DFT results

Ge2As2STe4 [Cm]; PBE; average nearest-neighbor distance at the 6-coordinate As site 2.972 Å
Y₂TaAsO₈ [Cm]; PBE; average nearest-neighbor distance at the 6-coordinate As site 1.871 Å
As₂Sb₂Se₃Te₃ [C2/m]; PBEsol; average nearest-neighbor distance at the 6-coordinate As site 2.817 Å
AsVSe2Te2 [P2/m]; PBE+D3(BJ); average nearest-neighbor distance at the 6-coordinate As site 2.687 Å
As4S3Te3 [P2/m]; PBE+D3(BJ); average nearest-neighbor distance at the 6-coordinate As site 2.748 Å
LiAsP3O10H [C2]; PBEsol; average nearest-neighbor distance at the 6-coordinate As site 2.146 Å
GaAsS₂Se₂ [P2/m]; PBE+D3(BJ); average nearest-neighbor distance at the 6-coordinate As site 2.548 Å
AsSbSeTe₂ [C2/m]; PBE+D3(BJ); average nearest-neighbor distance at the 6-coordinate As site 2.874 Å
NbAsO₅ [Cc]; PBE; average nearest-neighbor distance at the 6-coordinate As site 2.040 Å
As3SbSeTe5 [Cm]; PBEsol; average nearest-neighbor distance at the 6-coordinate As site 2.899 Å
AsSb₃Se₃Te₃ [Cm]; PBE+D3(BJ); average nearest-neighbor distance at the 6-coordinate As site 2.833 Å